First-principles data

When atomic Si adsorbed on Mo(110) precovered with 7.1 SiCl per nm² (1.12 nm² cell) is calculated with rev-vdW-DF2, the Bader net charge Q<sub>ads</sub> is -0.07 e, the adsorption-induced work function change is -0.04 eV and the highest unscaled harmonic adsorbate frequency ω<sub>max</sub> is 279 1/cm.